First-principles data

Within r2SCAN meta-GGA, Au self-diffusion along the Σ5 (001) twist grain boundary in fcc Au (remark: this method missed its lab check) is found to have an activation energy for Au vacancy migration along [310] of 0.05 eV and an activation energy for Au vacancy migration along [-130] of 0.03 eV.
Within r2SCAN meta-GGA, an O atom (bonded to 2 Ga and 1 Zn; 3.25 Å from the defect) at interstitial H (charge +1; as a hydroxyl; nearest metals Ga at 2.5 Å, Ga at 2.6 Å, Ga at 2.6 Å, Ga at 2.7 Å and Ga at 3.3 Å) in amorphous ternary oxide containing gallium and zinc in a mole ratio of 5 to 1 (remark: such values missed their lab check; a learned potential made the glass; includes a lasting rearrangement of the glass) is found to have a ¹⁷O QCC (C_Q) of 6.15 MHz and an asymmetry parameter of the nuclear quadrupole interaction of 0.31.
Cu on Si's site at the Frank partial of interstitial type in Si [Fd-3m] (Burgers vector 1/3⟨111⟩, line along ⟨110⟩, fault plane (111), core structure: 5/7 ring, with every atom fourfold, one defect per 15.4 Å of line) was studied in HSE06 on r2SCAN geometries (remark: the same calculation in r2SCAN missed its lab check), where its defect–dislocation interaction energy at defect charge q = -1, with attraction counted as positive equals 2.38 eV.
Within r2SCAN+rVV10, the reaction Si-O + HCl → Si-Cl + H-O of one molecule with one Si-O bond in amorphous SiOₓ with x = 1.5 (modelled as Si44O66) (at one 1.63 Å bond picked for a low product, with the attacked Si bonded to 4 O, and the leaving O to 2 Si at an angle of 153° to the bond, in the product) (remark: the glass is a bond-switching model) is found to have a QTAIM charge of the attacked Si center of 3.21 e, a net atomic charge of the leaving O from Bader analysis of -1.49 e, a QTAIM charge of the molecule's Cl atom of -0.76 e and a Bader charge of the transferred hydrogen of 0.67 e.
Within rev-vdW-DF2 on r2SCAN+rVV10 geometries, the reaction S-S + H2O → S-OH + H-S of one molecule with one S-S bond in amorphous GeS2 (at one 2.06 Å bond picked as typical, with the attacked S bonded to 1 S and 1 Ge, and the leaving S to 1 S and 1 Ge at an angle of 102° to the bond) (remark: not checked against measurements; a learned potential made the glass) is found to have a ΔE(free molecule + empty glass → pre-reaction complex) of -0.27 eV.
A C atom (bonded to 3 H and C; one of 3 alike) of intact adsorbed tBuNH2 on clean Cu(111) (at a coverage of 1.14/nm²) was studied in r2SCAN on r2SCAN+rVV10 geometries (remark: the hole is probably overscreened in this small cell), where its Bader charge of C with the core hole (hole charge included) equals -1.11 e and its increase in the adsorbate's Bader electron population with the core hole (an overestimate of the charge transfer) equals 0.35.
A gain peak (mostly the umbrella of CH3 bonded to three Mo) in the infrared difference spectrum (after less before, reacting groups only, field normal to the surface, 20 cm-1 line width) of the step OMe* → O* + CH3* (earlier: OMe is adsorbed alone) on clean Mo(110) (1.1 nm² supercell) was studied in r2SCAN+rVV10 (remark: such values missed their lab check in r2SCAN+rVV10; the product may have lower forms), where its harmonic frequency equals 1294 cm-1.
Within r2SCAN ΔSCF, a Ga atom (with a share of the trapped electrons; neighbours O at 1.84, 1.92 and 2.01 Å; nearest metal In at 2.61 Å; 2.63 Å from the defect) at interstitial H (charge -1; as a hydroxyl; nearest metals Ga at 2.5 Å, Ga at 2.6 Å, In at 2.8 Å, Ga at 2.8 Å and Ga at 3.6 Å) in amorphous oxide with a metal composition of In:Ga:Zn = 1:4:1 (remark: not checked against measurements; a learned potential made the glass; metals trap two of the electrons, and in HSE06 such forms are almost never as stable as charge +1; without the cell's charged background, about 0.2 eV higher per unit of positive charge) is found to have an EB(Ga 2p) − ⟨EB(Ga 2p, defect-free film)⟩ of -0.67 eV.
Within HSE06 hybrid DFT, interstitial H near the interface of SiO2 on the polar faces of 4H-SiC (model 3) (4.7 Å into the 4H-SiC from interface 2, the C face, (000-1), of 4H-SiC against SiO2, bonded to 1 C at charge +1, bonded to 3 Si at charge -1, Fermi level at the VBM of 4H-SiC, against H2 molecules) (remark: one site in one model; not checked against measurements) is found to have a formation energy (q = +1) of 0.63 eV, a formation energy (q = 0) of 3.00 eV and a formation energy (q = -1) of 4.31 eV.
Within PBEsol on rescaled r2SCAN geometries, an O interstitial in Nb2N [P-31m, No. 162] (O incorporated from H2O with loss of H2, at its preferred site coordinated to 6 Nb and 2 N) (remark: not checked against measurements) is found to have a heat of solution without zero-point correction of 0.03 eV and a solution energy including r2SCAN zero-point energy of -0.19 eV.
the Ti_Si substitutional defect at the (103) symmetric [010]-tilt grain boundary in C11b WSi2 (area per solute atom of 1.00 nm²) was studied in r2SCAN meta-GGA (remark: not checked against measurements), where its minimum segregation energy over all sites, relative to a substitutional site in bulk WSi2 (negative if bound) equals -1.67 eV.
Within r2SCAN meta-GGA, an extra Ti atom in amorphous Si3N4 (charge 0, mean over cells' lowest sites) (remark: this method missed its lab check; a learned potential made the glass; the guest binds to a flaw of the glass in some cells) is found to have a minimum interatomic distance to Ti of 1.96 Å.
the reaction Al(CH3)2Cl* → Al(CH3)2* + Cl* on Al-terminated Al3Ta(110) precovered with 5.7 I per nm² (1.4 nm² cell) was studied in rev-vdW-DF2 (remark: this method missed its lab check on clean surfaces' barriers; the layer rearranges into a higher form than its reference, and a lower one may exist; the clean surface was searched harder than the layer; it binds differently on the clean surface; the clean surface's value is doubtful), where its transition-state destabilisation relative to the clean surface, both energies referenced to the gas (positive = less stable) equals 0.56 eV.
Within PBEsol on r2SCAN geometries, Nb_Pd in a-Pd80Si20 (arithmetic mean over sites) (remark: the same calculation in r2SCAN missed its lab check; a learned potential made the glass; other atoms move most in some hops; some hops differ from the host atom's; some hops end in hardly any well; sites were chosen for an easy hop of the host's atom) is found to have a vacancy-hop activation energy relative to Pd self-diffusion (migration barrier difference minus binding energy) of 0.26 eV.
Within HSE06 ΔSCF on r2SCAN+rVV10 geometries, an N atom (in NH2; bonded to 2 H, and to 2 In of the surface) of the adsorbed product of the step OH* + NH3 → NH2* + H2O on hydroxylated bixbyite In2O3(111), with 3.4 bridging OH per nm² (coverage 0.56 per nm²) (remark: not checked against measurements; the product may have lower forms) is found to have a N 1s BE shift from N with 3 bonded H neighbors in NH3 vapor of -3.16 eV.
Within RPBE//rev-vdW-DF2, the elementary step SiH4* → SiH3* + H* on RuSi(110) (CsCl structure, Ru/Si termination) precovered with 8.2 Cl nm⁻² (0.97 nm² surface supercell) (remark: the surface itself rearranges; the layer rearranges into a lower form than its reference; the layer has a lower arrangement that the search missed; the layer rearranges into a higher form than its reference, and a lower one may exist; the search may have missed a lower arrangement of the layer) is found to have a reverse activation barrier from the separately adsorbed products of 0.27 eV.
The recoil ejection of OH from the surface of 2×1-reconstructed Si0.5Ge0.5(100) with one H on each dimer atom, modified by adding O at 19.6 per nm² (whole OH group kicked along the outward surface normal, 1 O–Si bond to the surface, group's O atom 1.43 Å below the topmost atom, 1.22 nm² cell, 0 K) was studied in r2SCAN meta-GGA (remark: not checked against measurements), where its unrelaxed removal energy of neutral OH (all atoms fixed) equals 5.87 eV.
A hydroxyl's H at interstitial H (charge +1) in glassy Ga2O3 was studied in r2SCAN meta-GGA (remark: such values missed their lab check, which had only other elements; a learned potential made the glass; some sites include a lasting rearrangement of the glass), where its magnitude of the ²H NQCC C_Q, 31-site average equals 0.240 MHz, its unsigned quadrupolar coupling C_Q of the ²H nucleus, lowest value among 31 sites equals 0.142 MHz, its largest ²H NMR quadrupolar coupling magnitude C_Q in a set of 31 sites equals 0.293 MHz, its 1σ scatter of absolute ²H C_Q values over 31 sites equals 0.045 MHz, its size of the quadrupole coupling C_Q of ²H, mean over the 26 sites where its O is bonded to 2 Ga equals 0.242 MHz and its size of the quadrupole coupling C_Q of ²H, mean over the 5 sites where its O is bonded to 3 Ga equals 0.229 MHz.
Within PBE0-D3(BJ)//ωB97X-D3(BJ), a reaction intermediate along the gas-phase insertion pathway from NbF5 and GeH2 to Nb(GeH2F)F4 (singlet state, after bond formation but before bond cleavage) (remark: not checked against measurements) is found to have a 298 K enthalpy referenced to the isolated reactants of -92.5 kJ mol⁻¹.
Within r2SCAN meta-GGA, an O atom (bonded to 1 In, 1 Ga and 1 Zn at 1.83 to 2.11 Å) in amorphous oxide with a metal composition of In:Ga:Zn = 3:2:1 (defect-free, melt-quenched sample 8) (remark: such values missed their lab check; a learned potential made the glass; the sign means little, as η is near 1) is found to have a ¹⁷O QCC (C_Q) of 4.42 MHz and an asymmetry parameter of the nuclear quadrupole interaction of 0.94.
Within ωB97M-V//r2SCAN+rVV10, the ligand transfer F* + Hacac → acac* + HF, which hands acac to a top Zn atom (originally bonded to 5 F) on ZnF2 (110) surface (surface unit cell of 1.65 nm²) (remark: not checked against measurements; the product has a lower form) is found to have an energy of reaction between the separated reactants and the separated products of 0.00 eV and a ΔE_des of the gaseous product of 0.82 eV.
Diffusion of interstitial S in TaN [P-6m2, No. 187] (kick-out configuration with S in place of N at the energy minimum, transport in the fastest direction, lying within the (001) plane) was studied in r2SCAN + harmonic transition-state theory (remark: not checked against measurements; the small cell strains the interstitial, raising its energy; the small cell strains the saddle, raising its energy; a lower path may have been missed; most of the impurity would be trapped at vacancies, so a measured diffusivity would be lower), where its log10 diffusivity (m²/s, T = 100 °C) equals -73.5, its log10 diffusivity (m²/s, T = 400 °C) equals -43.8, its log10 diffusivity (m²/s, T = 800 °C) equals -30.0, its Arrhenius activation energy Ea of diffusion at 400 °C equals 4.93 eV and its common logarithm of the diffusion frequency factor D₀ in m²/s at 400 °C equals -6.8.
Within r2SCAN ΔSCF on r2SCAN+rVV10 geometries, a surface Ru atom (bonded to 9 Ru, and to Cl of the adsorbate; 1.2 Å below the adsorbate-free surface's top heavy atom; one of 4 alike) beside reacted WCl6 (split into Cl4W (on O and Ru) and 2 × Cl (on Ru)) on Ru(0001) slab with an ordered (2×2) overlayer of O adatoms in threefold hcp positions (¼ monolayer) (at a coverage of 0.99/nm²) (remark: its lab check passed, but had no case like this; other products may be lower) is found to have a Ru 3d5/2 BE (vs. EF, one-point calibration to experiment) of 279.58 eV, a Ru 3d5/2 binding energy shift relative to the substrate peak of -0.42 eV, a Ru 3d5/2 CLS in the initial-state approximation, relative to the substrate peak of -0.38 eV and a screening component of the substrate-referenced ruthenium 3d5/2 binding-energy shift of -0.04 eV.
the Σ7 (321) symmetric tilt boundary about [-111] in CsCl-type RuAl with copper in place of aluminum (GB solute coverage = 1.0 atoms nm⁻²) was studied in PBEsol + Landauer transport (remark: the same calculation in r2SCAN missed its lab check on pure metals' clean boundaries; may not be converged), where its additional specific resistance due to the solute equals -0.040 fΩ m², its RA equals 1.03 fΩ m², its mean electron reflectance equals 58.4 % and its Landauer conductance divided by cross-sectional area equals 0.5682 ×10¹⁵ S/m².